First-principles data

Compound	Case	Functional	Remark	¹¹⁵In nuclear quadrupole coupling constant (C_Q) [MHz]	EFG asymmetry parameter η
amorphous InGaZnO4 with a low mass density of 4.75 g cm⁻³	In atom (neighbours O at 2.12, 2.15, 2.17, 2.25 and 2.43 Å; H at 1.91 Å; nearest metal Zn at 3.01 Å; 1.91 Å from the defect) at an O vacancy holding two H (charge 0; as two H on metals; the missing O was bonded to 2 In and 1 Ga; nearest metals Ga at 1.7 Å, In at 2.0 Å, In at 2.4 Å, Ga at 3.3 Å and Zn at 3.8 Å)	LAK on r2SCAN geometries	such values missed their lab check, which had only other elements; a learned potential made the glass	-194	0.59